We ran r²SCAN on Y in place of Ti at the interface of C49-TiSi2(010) on Si0.5Ge0.5(001) (1.62×10¹⁴ per cm²) (remark: an idealized interface; this method failed its lab check) and found that its E_interface − E_bulk(C49-TiSi2) of the dopant is -1.57 eV and its change in n-type Schottky barrier height (doped − undoped) is -0.07 eV.
We ran HSE06 on Ni substituting for Ti at the TiSi(101)/Si(001) interface (2D concentration of 1.69×10¹⁴ atoms per cm²) (remark: another sort of site lies lower; a lone dopant may differ; an idealized interface; the same calculation in r2SCAN failed its lab check) and found that its impurity segregation energy (interface minus bulk TiSi) is -0.22 eV and its change in n-type Schottky barrier height (doped − undoped) is 0.12 eV.
We ran r²SCAN on interfacial Be occupying the Ga site at the Pt(311)/GaN(10-10) contact (2D concentration of 2.02×10¹⁴ atoms per cm²) (remark: the reference site may not be converged; an idealized interface; this method failed its lab check on Si and Ge) and found that its impurity segregation energy (interface minus bulk GaN) is -1.33 eV.
We ran HSE06 on an interstitial copper atom at the interface of Al0.25Ga0.75N grown on (0001)-oriented GaN (2D concentration of 2.85×10¹⁴ atoms per cm²) and found that its impurity segregation energy (interface minus bulk GaN) is -0.06 eV, its impurity segregation energy (interface minus bulk Al0.25Ga0.75N) is -0.05 eV and its solute energy within Al0.25Ga0.75N referenced to that within GaN is -0.01 eV.
We ran r²SCAN on Te_As at the Al0.25Ga0.75As/GaAs(001) interface (2D concentration of 0.78×10¹⁴ atoms per cm²) and found that its impurity segregation energy (interface minus bulk GaAs) is 0.01 eV and its impurity segregation energy (interface minus bulk Al0.25Ga0.75As) is -0.03 eV.
When Ge_Si substitutional impurity at the WSi2(110)∥Si(001) interface (2D concentration of 0.56×10¹⁴ atoms per cm²) is calculated with r²SCAN (remark: an idealized interface; this method failed its lab check), the energy of segregation from the silicon interior to the interface is -0.11 eV, the impurity segregation energy (interface minus bulk WSi2) is -0.87 eV and the change in n-type Schottky barrier height (doped − undoped) is -0.01 eV.
We ran HSE06 on La impurity on the Ni site at the interface between NiSi0.5Ge0.5(10-1) and Si0.5Ge0.5(111) (2D concentration of 1.88×10¹⁴ atoms per cm²) (remark: another sort of site lies lower; a lone dopant may differ; an idealized interface; the same calculation in r2SCAN failed its lab check) and found that its impurity segregation energy (interface minus bulk NiSi0.5Ge0.5) is -3.41 eV and its change in n-type Schottky barrier height (doped − undoped) is 0.01 eV.
When tin sitting on gallium or indium sites where the In0.25Ga0.75As layer meets the underlying GaAs(001) (2D concentration of 0.78×10¹⁴ atoms per cm²) is calculated with r²SCAN, the impurity segregation energy (interface minus bulk GaAs) is -0.07 eV and the impurity segregation energy (interface minus bulk In0.25Ga0.75As) is 0.06 eV.
When NiSi0.5Ge0.5(010)/Si0.5Ge0.5(001) interface with P substituted for Ge or Si (2D concentration of 1.62×10¹⁴ atoms per cm²) is calculated with r²SCAN (remark: the reference site may not be converged; an idealized interface; this method failed its lab check), the impurity segregation energy (interface minus bulk Si0.5Ge0.5) is -1.07 eV, the impurity segregation energy (interface minus bulk NiSi0.5Ge0.5) is -0.32 eV and the solute energy within NiSi0.5Ge0.5 referenced to that within Si0.5Ge0.5 is -0.76 eV.
When phosphorus substituted for germanium or silicon at the interface of Si0.5Ge0.5 grown on Si(110) (2D concentration of 1.19×10¹⁴ atoms per cm²) is calculated with r²SCAN (remark: the alloy is an ordered stand-in), the energy of segregation from the silicon interior to the interface is 0.00 eV, the impurity segregation energy (interface minus bulk Si0.5Ge0.5) is -0.03 eV and the dopant energy difference (Si0.5Ge0.5 interior minus Si interior) is 0.03 eV.
When interstitial Cl at the NiSi2(001)/Si(001) interface (2D concentration of 0.84×10¹⁴ atoms per cm²) is calculated with r²SCAN (remark: another sort of site lies lower; an idealized interface; this method failed its lab check), the energy of segregation from the silicon interior to the interface is -1.82 eV, the impurity segregation energy (interface minus bulk NiSi2) is -4.65 eV and the change in n-type Schottky barrier height (doped − undoped) is 0.13 eV.
When Sb_Ge substitutional impurity at the PtGe2(100)∥Ge(001) interface (2D concentration of 0.78×10¹⁴ atoms per cm²) is calculated with r²SCAN (remark: the contact is strongly strained; the reference site may not be converged; an idealized interface; this method failed its lab check), the energy of segregation from the germanium interior to the interface is -1.07 eV and the impurity segregation energy (interface minus bulk PtGe2) is -0.79 eV.
When F as an interstitial at the interface of SiO2 on Si0.5Ge0.5(001) (0.81×10¹⁴ per cm²) is calculated with r²SCAN (remark: another sort of site lies lower; an idealized interface; this method failed its lab check), the impurity segregation energy (interface minus bulk Si0.5Ge0.5) is -1.46 eV.
We ran r²SCAN on F as an interstitial at the interface of NiGe(101) on Ge(111) (0.9×10¹⁴ per cm²) (remark: another sort of site lies lower; an idealized interface; this method failed its lab check) and found that its energy of segregation from the germanium interior to the interface is -1.53 eV and its impurity segregation energy (interface minus bulk NiGe) is -2.92 eV.
We ran HSE06 on B in place of Ge or Si at the interface of Ge on Si0.25Ge0.75(001) (1.59×10¹⁴ per cm²) (remark: the alloy is an ordered stand-in) and found that its impurity segregation energy (interface minus bulk Si0.25Ge0.75) is -0.09 eV, its energy of segregation from the germanium interior to the interface is 0.02 eV and its partitioning energy (bulk Ge minus bulk Si0.25Ge0.75) is -0.11 eV.
When Cl interstitial at the TiSi(101)/Si(001) interface (2D concentration of 0.84×10¹⁴ atoms per cm²) is calculated with r²SCAN (remark: another sort of site lies lower; an idealized interface; this method failed its lab check), the energy of segregation from the silicon interior to the interface is -0.98 eV, the impurity segregation energy (interface minus bulk TiSi) is -2.13 eV and the change in n-type Schottky barrier height (doped − undoped) is -0.12 eV.